Computed values

TiN(100) surface, no adsorbates or surface termination groups, reaction WCl5 → WCl4* + Cl* (dissociative adsorption), periodic surface cell, 1.16 nm² by r2SCAN+rVV10 (remark: its electronic state is in doubt) → W-Cl distance at the transition state (a bond that the reaction breaks) 3.32 Å, lower bound on the transition state's imaginary frequency 63 cm-1